BaMn2O3 (space group Immm) / r²SCAN+U / bulk modulus: 112 GPa